NiAs-type titanium monoselenide (P63/mmc, No. 194), under biaxial strain of +1% in the (11-20) plane by HSE06 → N(E) within ~0.2 eV of EF 0.319 states/eV per atom, energy relative to the unstrained structure 1.685 meV per atom, direction-averaged in-plane stress σip (positive for tension) 2.152 GPa
YPb2 (Cmcm, No. 63), under biaxial strain of -1.5% in the (100) plane by HSEsol+SOC → N(E) within ~0.2 eV of EF 0.490 states/eV per atom, energy relative to the unstrained structure 3.141 meV per atom, direction-averaged in-plane stress σip (positive for tension) -1.313 GPa
TaW3Mo4 (Pmmm, No. 47), lattice parameters set to TaNb3Mo4 values by LDA (VWN) → N(E) within ~0.2 eV of EF 0.551 states/eV per atom
erbium disilicide (ErSi2) (I41/amd, No. 141) by r2SCAN (remark: doubtful: it relaxed to a cell whose proportions differ from the given one's by over 8%) → N(E) within ~0.2 eV of EF 1.681 states/eV per atom, electron spin polarization in an energy window around EF -79.49 %, maximum local spin moment 2.502 μB
ZrTiAs (I4/mmm, No. 139), pressure: 5 GPa by rMS-RPBEl → N(E) within ~0.2 eV of EF 0.498 states/eV per atom
TiIrCu2 (P4/nmm, No. 129) by PBEsol → N(E) within ~0.2 eV of EF 0.604 states/eV per atom
ScCuNiSn (F-43m, No. 216) by HSE06 → N(E) within ~0.2 eV of EF 0.264 states/eV per atom, Fermi-surface average of vF 5.926 10⁵ m/s, polycrystalline shear modulus in the Voigt-Reuss-Hill approximation 51.99 GPa, polycrystalline Young's modulus (Hill) 136.6 GPa, elastic tensor component C11 158.8 GPa, elastic tensor component C12 103.5 GPa
Ni5Ag (P4/mmm, No. 123) by PBEsol → N(E) within ~0.2 eV of EF 1.505 states/eV per atom, electron spin polarization in an energy window around EF -76.03 %, polycrystalline shear modulus in the Voigt-Reuss-Hill approximation 80.88 GPa, polycrystalline Young's modulus (Hill) 213.7 GPa, elastic tensor component C11 332.4 GPa, elastic tensor component C12 107.3 GPa
CuGa2S4 (I-4, No. 82) by r2SCAN+rVV10 → N(E) within ~0.2 eV of EF 0.855 states/eV per atom
YMoPb (P4/nmm, No. 129) by HSE06 → N(E) within ~0.2 eV of EF 0.883 states/eV per atom
Co2GaGe (Fm-3m) by rev-vdW-DF2 → N(E) within ~0.2 eV of EF 0.420 states/eV per atom, Fermi-surface average of vF 4.476 10⁵ m/s, electron spin polarization in an energy window around EF 25.56 %, maximum local spin moment 0.638 μB
Ta4MoPd (P4/mmm, No. 123) by LDA → N(E) within ~0.2 eV of EF 0.925 states/eV per atom
Cu5In (C2/m, No. 12) by mTASK → N(E) within ~0.2 eV of EF 0.273 states/eV per atom
Ti3RuCN3 (Pmm2, No. 25) by LAK → N(E) within ~0.2 eV of EF 0.260 states/eV per atom
WPd2 (I4/mmm, No. 139) by TM → N(E) within ~0.2 eV of EF 0.666 states/eV per atom, Fermi-surface average of vF 1.937 10⁵ m/s
ScHfSnN (P-6m2, No. 187) by PBEsol → N(E) within ~0.2 eV of EF 0.346 states/eV per atom, polycrystalline shear modulus in the Voigt-Reuss-Hill approximation 88.12 GPa, polycrystalline Young's modulus (Hill) 218.3 GPa, elastic tensor component C11 251.1 GPa, elastic tensor component C12 71.45 GPa, elastic tensor component C13 89.16 GPa